Calculated properties

## lone tantalum adatom on suspended monolayer 1H-WSe2 with one oxygen dopant replacing an Se atom of the upper face, where it lands from above, in a periodic sheet of 81 atoms
r²SCAN+rVV10 results
highest filled level relative to the vacuum (on the atom's side): -4.18 eV
lowest empty level relative to the vacuum (on the atom's side): -3.85 eV